Calculated properties

crystal	symmetry	case	functional	remark	result
single Nb atom on unsupported 1H-phase MoS2 monolayer with a Mo vacancy and three of the S atoms bonded to it also missing, cut from the upper face	-	-	RPBE on r2SCAN+rVV10 geometries	not checked against measurements; leaving the opening costs more	barrier to pass through the sheet from its deepest site 1.92 eV
Ba-alloyed SrTiO3 perovskite with 3 Ba on the Sr sublattice per 4 formula units	-	lowest arrangement found, (001) film at -2% biaxial strain, space group P4mm, pseudocubic axes a ≤ b	GGA-PBEsol	not checked against measurements; for one orientation of the dopants; the cell is polar, so this may be a frozen ferroelectric's response; omits the quantum motion that keeps real SrTiO3 non-polar; includes local shifts around the defects	ionic polarization from formal charges 25.7 μC/cm²
diffusion of the Si self-interstitial along the (101) twin boundary in MnP-type NiSi	-	-	r²SCAN	not checked against measurements; the defect's lowest form includes an antisite, and might come apart	segregation energy from the same defect in bulk NiSi (negative if bound) -2.97 eV
the reaction IrCl(CO)3* + H* → Ir(CO)3* + HCl* on Si-terminated IrSi(011) (axes b < a < c)	-	-	r2SCAN+rVV10//rev-vdW-DF2	this method puts whole depositions too far uphill	reaction energy (each species adsorbed separately) 0.63 eV
a-Al2O3 (7.2 OH/nm²)	-	reaction [CHO2]* + Mo(CO)6 → [CHO2]Mo(CO)5* + CO at a full inhibitor layer of HCOOH (bound by HCOOH + OH* → CHO2* + H2O; 4.5 per nm²), less one molecule per cell,, 1.11 nm² cell	rev-vdW-DF2//r2SCAN+rVV10	not checked against measurements; one patch of a glass that a learned potential made; the slab has a lower form	reaction energy (from the separated reactants to the adsorbed products) 0.30 eV; reaction energy (from the separated reactants to the separated products) 0.31 eV
substitutional Al at the W site 3.1 Å below the Si-terminated (112) surface of tetragonal WSi2	-	-	BEEF-vdW on rescaled rev-vdW-DF2 geometries	the same calculation in rev-vdW-DF2 missed its lab check on pure metals	substitution energy (Al taken from solid Al, W returned to solid W) 2.03 eV; segregation energy (from the like site 5.1 Å deep, negative if this site is favored) -0.21 eV
low quartz (SiO2)	-	fluorine incorporated on the oxygen sublattice next to a silicon vacancy defect, charge -2, spin 1/2, about C1 symmetry, nucleus: O with 2 Si at 1.61 to 1.65 Å, 2.64 Å from the atom with the most spin	HSE	HSE06, which gave the structure, may spread the hole too far	isotropic ¹⁷O hyperfine coupling a -13.8 MHz; axial ¹⁷O hyperfine coupling b (A∥ = a + 2b) -2.45 MHz; quadrupole coupling eQVzz/h of ¹⁷O -5.68 MHz; field-gradient asymmetry η 0.17; net spin on the atom (in its Voronoi cell) 0.013 electrons; net s spin on the atom (in its PAW sphere) 0.002 electrons
InGaZnO4 (amorphous, low density, 5.24 g/cm³)	-	Zn atom (with a share of the trapped electrons; neighbours O at 1.91 and 1.97 Å; nearest metal In at 2.63 Å; 1.79 Å from the defect) at an O vacancy (charge 0; the missing O was bonded to 1 In and 3 Zn; nearest metals Zn at 1.8 Å, In at 1.9 Å, Zn at 2.3 Å and Zn at 2.7 Å)	LAK ΔSCF on r2SCAN geometries	not checked against measurements; a learned potential made the glass	core-level Zn 2p binding-energy shift (relative to its element's mean in the defect-free film) 0.33 eV
the gas-phase reaction ScCl2(NCO) → ScCl2 + NCO	-	-	PBE0-D3(BJ)	-	Sc-N distance to the leaving ligand in the reactant 1.963 Å; total Wiberg-Mayer bond order to the leaving ligand 0.79; relaxed force constant of the bond that breaks 289 N/m; Bader charge on the leaving ligand in the reactant -0.69 e; electronic dissociation energy to unrelaxed fragments 507 kJ/mol
pristine (001) facet of monoclinic-phase WO3	-	ordered monolayer of the alcohol C10H5F17O (R-OH → RO* + H*, R = 1H,1H,2H,2H-perfluorodecyl, H* on a surface anion), 1.84 molecules per nm², 1 per cell	BEEF-vdW on rev-vdW-DF2 geometries	not checked against measurements; protons moved, so the layer isn't quite the equation's product	reaction energy per molecule (from the uncoated surface and the gas, negative if favourable) -1.59 eV
hexagonal La2O3	P-3m1	vacancy of La, net spin 1 μB at charge 0 and 0 μB at charge -1, in a metastable form at charge -1	r²SCAN	the same atoms are lower as another defect; the host also self-traps holes; such energies were too low in their lab check	vertical photoionization energy (hole release from charge 0) 1.68 eV
gas-phase DEA channel IrH(CO) + e⁻ → IrH⁻ + CO	-	-	r2SCAN-D4//ωB97X-D3(BJ)	not checked against measurements	thermochemical threshold energy at 0 K 1.51 eV
CH3C(CH)(CH3)NH2 on Rh(111)	-	-	rev-vdW-DF2	this method missed its lab check	formation energy (against CH4(g), NH3(g) and H2(g)) 1.92 eV
gaseous RhH(OAc)2	-	name: bis(acetato)hydridorhodium	ωB97M-V//ωB97X-D3(BJ)	-	change in the cation's energy on relaxing from the neutral's geometry -0.30 eV; change in the anion's energy on relaxing from the neutral's geometry -1.50 eV
non-crystalline In–Ga–Zn oxide with [In]:[Ga]:[Zn] = 3:1:2	-	mean spectrum of 8 random O atoms, defect-free, quenched sample 2, 1 eV broadening, energy scale calibrated to ZnO's measured peak	LAK with a full core hole on r2SCAN geometries	such values missed their lab check; a learned potential made the glass	onset of the O K-edge absorption (where the cross-section reaches 0.25 Mb) 531.89 eV; centroid of the O K-edge absorption (over 528 to 548 eV) 538.42 eV; peak energy of the O K-edge absorption (1st of 2 peaks) 534.2 eV; peak energy of the O K-edge absorption (2nd of 2 peaks) 536.9 eV
initially clean RuAl(110) after adsorption of 4.0 I atoms per nm²	-	1.00 nm² cell	RPBE//r2SCAN+rVV10	r2SCAN+rVV10 missed its lab check on level shifts; r2SCAN+rVV10's magnetism here may be an artefact	work function 4.42 eV; change in work function from the unmodified surface -0.17 eV
hydroxylated monoclinic ZrO2(-111) facet bearing 4.5 bridging OH groups per square nanometer	-	reaction O-H* + Hf(OtBu)4 → O-Hf(OtBu)3* + tBuOH (Hf(OtBu)4 = tetrakis(tert-butoxo)hafnium), 1.33 nm² cell	rev-vdW-DF2//r2SCAN+rVV10	not checked against measurements	reaction energy (from the separated reactants to the adsorbed products) -1.62 eV; reaction energy (from the separated reactants to the separated products) -1.16 eV; reaction energy (from the separated reactants to the separated products, with the surface annealed) -1.36 eV; desorption energy of the gaseous product 0.46 eV
(41-52) twin interface in hcp Ru	-	-	r²SCAN	-	shortest Ru-Ru distance 2.27 Å
the Si-terminated fluorite NiSi2(111) / 3.2 O atoms per nm² / Si-terminated fluorite NiSi2(111) junction	-	listed from the bottom up, close-packed rows parallel, the two leads twinned	RPBE	the same calculation in r2SCAN missed its lab check; an idealized interface; the parted faces rebuild	work of separation (at the weakest cut) 1.25 J/m²
Si0.5Ge0.5(100)-(2×1) slab with every dimer atom bonded to a single H	-	etch step (*Si)2(*SiH)GeH + Cl2(g) → (*Si)2GeHCl + *SiHCl (Cl2 breaking the Ge-Si dimer bond), at a site where one Ge atom starts bonded to H at 1.54, Si at 2.40, Si at 2.41, Si at 2.44 Å, 1.22 nm² cell	HSE06-D3(BJ)//r2SCAN+rVV10	r2SCAN+rVV10 missed its lab check on barriers; a lower path may exist; one random arrangement of the alloy	activation barrier (from the adsorbed state) 0.49 eV; transition-state energy (relative to the separated reactants) 0.24 eV; reverse barrier 3.44 eV; overall barrier (largest rise from any state to a later one) 0.49 eV
TS of the ligand exchange TaI5(g) + Al(C2H5)3(g) → Ta(C2H5)I4(g) + Al(C2H5)2I(g)	-	singlet path	ωB97X-D3(BJ)	-	Al-I distance (forming bond) 2.77 Å; Al-I Mayer bond order (forming bond) 0.51
antipolar Pbca phase of ZrO2 with Mg substituted on 3.12% of the cation sites and 1.56% of the O sites vacant for charge compensation	-	clamped to the polar phase's (001) plane at -2% biaxial strain, in its own lowest orientation, one quasi-random Zr31MgO63 cell	r2SCAN+rVV10	-	volume per cation site 33.63 Å³; mean in-plane stress (positive if tensile) -0.2 GPa
amorphous HfO2 with 6.7 × 10¹⁴ OH cm⁻² originally, after conversion of 5.0 × 10¹⁴ cm⁻² of them to Br	-	1.20 nm² cell	r2SCAN+rVV10	a rebuilt layer, which a real surface needn't reach; from a provisional projection; one patch of a glass that a learned potential made	mean ICOHP of the intact back bonds to O before the modification (surface Hf bonded to 1 Br of the added atoms) -4.76 eV; mean ICOHP of the intact back bonds to O after the modification (surface Hf bonded to 1 Br of the added atoms) -4.68 eV
N on O's site in amorphous In-Ga-Zn oxide (In:Ga:Zn = 2:1:3)	-	Fermi level at the conduction band minimum, against ½N2 and ½O2	HSE	a learned potential made the glass; not checked against measurements, and a related check on crystals missed; a single hole may be bound too weakly	standard deviation over sites of the formation energy (charge 0) 0.20 eV
Mo_5 on bare β-Mo2N-type tetragonal W2N(001)	-	lowest heaped or upright form	GGA-PBEsol	the surface is metastable, as it has a lower form	shortest Mo-Mo distance within the cluster 2.37 Å; shortest distance to a surface N atom 2.08 Å; net Bader charge on the cluster 0.64 e; net Hirshfeld spin moment on the cluster 0.0 μB; adhesion energy against the free cluster frozen in this shape (positive if bound) 14.76 eV
B20 RuSi	-	oxygen interstitial, in the growth that favours it most, with chemical potentials relative to the elements of -3.87 eV for O	r2SCAN with HSE06 band edges	an unsure finite-size correction; a lower state may be missing; not checked against measurements	formation energy with Fermi level at valence band top (charge 0) 4.68 eV; formation energy with Fermi level in mid gap 4.68 eV
hydrogen interstitial (H_i) in a-In-Ga-Zn-O with In:Ga:Zn = 2:1:1	-	171-atom sample no. 6	HISS	a learned potential made the glass; the activation energy is too high, to judge by measurements	long-range migration barrier from the deepest site (charge +1) 1.38 eV
PdSi	Pnma, No. 62	silicon self-interstitial, in an open site, not as a dumbbell, lowest such form found	RPBE + dilute-defect thermodynamics with r2SCAN vibrations	not checked against measurements	log10 of the equilibrium concentration per lattice site at 400 °C (stoichiometric crystal) -18.1; log10 of the equilibrium concentration per lattice site at 400 °C (0.2 at.% excess Pd) -21.7; log10 of the equilibrium concentration per lattice site at 400 °C (0.2 at.% excess Si) -15.4
o-Hf0.5Zr0.5O2(100)/a-SiO2 heterostructure	-	Hf atom (bonded to 7 O at 2.04 to 2.29 Å; 2.5 Å from the defect's centre; 1.4 Å into the orthorhombic Hf0.5Zr0.5O2 from the interface) at an O vacancy (charge +2; 0.7 Å into the amorphous SiO2 from the interface) in a stack	PBEsol ΔSCF on HSE06 geometries	atoms' shifts narrowly missed their lab check; one small model of the interface; the alloy is an ordered stand-in; atoms move off their sites; the frozen core made Hf's shifts 21% too large in test molecules	core-level Hf 4f binding-energy shift (relative to the mean line inside the orthorhombic Hf0.5Zr0.5O2 without the defect) 0.64 eV; initial-state part of the Hf 4f shift (relative to the mean line inside the orthorhombic Hf0.5Zr0.5O2 without the defect) 0.55 eV; final-state (screening) part of the Hf 4f shift (relative to the mean line inside the orthorhombic Hf0.5Zr0.5O2 without the defect) 0.09 eV
B3 AlAs	-	silicon interstitial	G0W0@r2SCAN + r2SCAN relaxation energies	a lower state may be missing; a charge may not be stable; not converged with the cell's size; not checked against measurements	transition level above valence band (+2/+1) 1.40 eV; transition level above valence band (+1/0) 1.47 eV; transition level above valence band (0/-1) 2.17 eV
4-atom copper cluster supported on bare β-Mo2N(001)	-	lowest form found, unreacted with the surface	r2SCAN+rVV10	this method missed its lab check; the slab's magnetism may be an artefact	binding energy per atom against isolated adatoms (positive if bound) 0.12 eV; energy to detach one atom as an isolated adatom 0.32 eV; energy per atom relative to the bulk metal 0.48 eV; binding energy per atom against free atoms (positive if bound) 3.66 eV; energy to split into adsorbed clusters of 2 and 2 atoms 1.27 eV
the gas-phase reaction P(OMe)3 → PH(OMe)2 + HCHO	-	-	ωB97M(2)//PBE0-D3(BJ)	not checked against measurements	reaction enthalpy at 298 K 158.3 kJ/mol